Simulation summary

monoclinic Ta2WO8 [No. 8]; GGA-PBEsol; density 7.273 g cm⁻³; avg. NN distance r_NN 1.885 Å; unit-cell parameter a 21.00 Å; b 3.830 Å; c 3.825 Å; β (conventional cell) 90.01 °
La3TiO4Cl5 [Pnma], -1% biaxial strain in the (100) plane; PET-OMat-S (machine-learned potential); strain-induced change in total energy 1.370 meV per atom; average in-plane stress (σ_xx + σ_yy)/2 (tensile > 0) -1.112 GPa
triclinic C14N2H6SeS [No. 1], at 4.5 GPa; rVV10; volume per atom 9.5 Å³/atom
hexagonal Au5Ag [No. 189]; LDA (VWN); calculated energy gap 0.00 eV
tetragonal CdLa5S8 [No. 82]; PET-OMat-S (machine-learned potential); shear modulus (VRH average) 25.01 GPa; Young's modulus E in the Hill approximation 66.00 GPa; elastic stiffness coefficient c11 104.7 GPa; elastic stiffness coefficient c12 29.87 GPa; elastic stiffness coefficient c13 40.83 GPa; elastic stiffness coefficient c33 118.8 GPa
tetragonal MgRuCo2C [No. 123], +3% biaxial strain in the (001) plane; r²SCAN (remark: doubtful: the cell isn't fully relaxed); magnetic moment 0.44 Bohr magnetons per atom
Ag2Ta2Se5S [Cm], -2% uniaxial strain along [010]; r²SCAN; volume per atom 20.8 Å³/atom
orthorhombic Fe3B [No. 62], +1% uniaxial strain along [001]; HSE06 (remark: doubtful); volume per atom 10.4 Å³/atom
gamma-TeO2, +6.75% shear strain between [010] and [100]; GGA-PBEsol; strain-induced change in total energy 6.181 meV per atom; τ 1.938 GPa
Pd6Cu2B [Fm-3m], +1% biaxial strain in the (001) plane; r²SCAN; volume per atom 13.9 Å³/atom
trigonal TaPt2S2Se4 [No. 156], +2% uniaxial strain along [11-20]; r2SCAN+D3(BJ); volume per atom 21.3 Å³/atom
trigonal Rh5Co [No. 164]; HSE06; near-Fermi-level density of states (DOS, window half-width ≈ 0.2 eV) 0.734 states/eV per atom; degree of spin polarisation around E_F -12.81 %; largest single-site spin moment (m_max) 2.328 μB
Pt6InGe [Fmmm]; SevenNet-0 (machine-learned potential); E_f -0.24 eV per atom
Ga4TeSeS2, two-dimensional (2D) nanosheet, +1.5% uniaxial strain along a shortest lattice vector; MS2; CBM effective mass 0.24 mₑ
orthorhombic Rb3AgH4 [No. 44]; N12-SX; calculated direct band gap 2.928 eV
CrCo5 [P4/mmm]; r²SCAN (remark: doubtful); volume per atom 10.9 Å³/atom
AgHgS [Ima2]; MACE-MPA-0+D3(BJ) (machine-learned potential); volume per atom 25.7 Å³/atom
tetragonal Ti8Pt [No. 139]; r²SCAN; volume per atom 16.6 Å³/atom
Hg3Zn2Se2Te3 [Imm2]; GGA-PBEsol; calculated energy gap 0.00 eV
trigonal Ca2PdAu3Al2 [No. 156]; LAK (remark: doubtful: it includes the strain energy of another functional's geometry); E_f -0.64 eV per atom
tetragonal ZnSnO3 [No. 140]; AM05; volume per atom 11.9 Å³/atom
hexagonal LuLiO2 [No. 194]; GGA-PBEsol; volume per atom 14.1 Å³/atom
tetragonal Zn2SiSe4 [No. 122]; SevenNet-0 (machine-learned potential) (remark: without LO-TO splitting); highest phonon wavenumber at q = 0 (without LO–TO splitting) 401 cm⁻¹
tetragonal YFeZn5 [No. 123]; MACE-MPA-0 (machine-learned potential) (remark: not the ground state); E_f -0.06 eV per atom